orthorhombic Mo3WSe8 (Imm2, orthorhombic), ε_biax = +2.4% in the (010) plane by PBE+D3(BJ) -> distance from selenium to the furthest atom in its first coordination sphere 2.551 angstrom, out-of-plane strain normal to (010) -0.928 %
monoclinic Sn2PtS3Se3 (Cm, monoclinic), ε_biax = +1.6% in the (001) plane by r2SCAN+rVV10 -> distance from selenium to the furthest atom in its first coordination sphere 2.705 angstrom, out-of-plane strain normal to (001) -2.068 %
monoclinic Al4S3Se3 (P2/m, monoclinic), uniaxial strain ε = +0.75% along [100] by PBE+D3(BJ) -> distance from selenium to the furthest atom in its first coordination sphere 2.707 angstrom, mean strain normal to the load axis -0.168 %
ZnC2Se2 (Pc), at 6 GPa by DFT (PBEsol) -> distance from selenium to the furthest atom in its first coordination sphere 2.048 angstrom, volumetric strain -7.636 %
monoclinic Pd7Se2 (P21/c, monoclinic), ε_biax = -1.2% in the (010) plane by DFT (PBEsol) -> distance from selenium to the furthest atom in its first coordination sphere 2.785 angstrom, out-of-plane strain normal to (010) 1.652 %
ZrSnSe4 (P2/m), +1.5% biaxial strain in the (100) plane by PBE+D3(BJ) -> distance from selenium to the furthest atom in its first coordination sphere 2.816 angstrom, out-of-plane strain normal to (100) -1.398 %
monoclinic Pb2Sn8Se5Te5 (Cm, monoclinic), ε_biax = -2.4% in the (001) plane by DFT (r2SCAN) -> distance from selenium to the furthest atom in its first coordination sphere 3.329 angstrom, out-of-plane strain normal to (001) 2.558 %
orthorhombic CoVSe4 (Cmmm, orthorhombic), P = 2.5 GPa by DFT-LDA -> distance from selenium to the furthest atom in its first coordination sphere 2.388 angstrom, volumetric strain -2.117 %
monoclinic W4SSe7 (Cm, monoclinic), uniaxial strain ε = +3% along [100] by PBE+D3(BJ) -> distance from selenium to the furthest atom in its first coordination sphere 2.548 angstrom, mean strain normal to the load axis -0.240 %
Mo3VS7Se (Cm), at 4 GPa by PBE+D3(BJ) -> distance from selenium to the furthest atom in its first coordination sphere 2.494 angstrom, volumetric strain -5.986 %
monoclinic HfZrSe4 (P21/m, monoclinic), uniaxial strain ε = -1% along [100] by DFT (r2SCAN) -> distance from selenium to the furthest atom in its first coordination sphere 3.017 angstrom, mean strain normal to the load axis 0.297 %
monoclinic Mg2CdZnSe4 (Pm, monoclinic), uniaxial strain ε = -2% along [100] by DFT (PBE) -> distance from selenium to the furthest atom in its first coordination sphere 2.663 angstrom, mean strain normal to the load axis 0.606 %
Cu2SeBr2 (Pmmm), at 1 GPa by r2SCAN+D3(BJ) -> distance from selenium to the furthest atom in its first coordination sphere 2.358 angstrom, volumetric strain -6.137 %
Mo2Se3Te (Imm2), +0.75% biaxial strain in the (010) plane by PBE+D3(BJ) -> distance from selenium to the furthest atom in its first coordination sphere 2.546 angstrom, out-of-plane strain normal to (010) -0.334 %
monoclinic TiPt3SSe7 (Pm, monoclinic), P = 1 GPa by r2SCAN+D3(BJ) -> distance from selenium to the furthest atom in its first coordination sphere 2.719 angstrom, volumetric strain -3.155 %
triclinic SnSeS (P1, triclinic), ε_biax = +0.5% in the (001) plane by PBE+D3(BJ) -> distance from selenium to the furthest atom in its first coordination sphere 2.741 angstrom, out-of-plane strain normal to (001) -0.506 %